DFT results

At the SevenNet-l3i5 (machine-learned potential) level, a neutral N interstitial in WC-type NbN (space group P-6m2) (under -0.5% of biaxial strain in the (0001) plane, 36-atom cell, Nb-rich) shows a formation enthalpy of 5.35 eV.

According to PET-OMat-S (machine-learned potential), a neutral vacancy on the Sc sublattice (V(Sc)) (site 2 of 3) in InScN2 (space group No. 6) (24-atom cell, from the pure elements) has a formation enthalpy of 8.54 eV.

At the DFT (LDA) level, a neutral vacancy on the Te sublattice (V(Te)) (site 2 of 5) in a sheet of BiSb3SeTe5 (20-atom cell, from the pure elements) (remark: doubtful: it includes the strain energy of another functional's geometry) shows a formation enthalpy of 1.33 eV.

At the DFT (r2SCAN) level, a neutral Nb-on-Ta antisite (site 3 of 3) in Ta5NbN3 (space group Cm) (27-atom cell, from the pure elements) shows a formation enthalpy of -0.05 eV.

At the DFT (PBEsol) level, a neutral vacancy on the N sublattice (V(N)) in Al3GaN4 (space group No. 215) (32-atom cell, from the pure elements) shows a formation enthalpy of 5.34 eV.

According to DFT (PBEsol), a neutral vacancy on the Al sublattice (V(Al)) (site 3 of 4) in Al4InSb5 (space group No. 1) (30-atom cell, from the pure elements) (remark: doubtful) has a formation enthalpy of 2.30 eV.

At the DFT (PBEsol) level, a neutral Ga antisite on the Zn site (Ga(Zn)) in Al3GaZn2O8 (space group No. 166) (28-atom cell, from the pure elements) shows a formation enthalpy of 1.52 eV.

According to DFT (r2SCAN), a neutral native C interstitial (C(i)) in Zr3HfCN3 (space group No. 160) (32-atom cell, from the pure elements) has a formation enthalpy of 4.42 eV.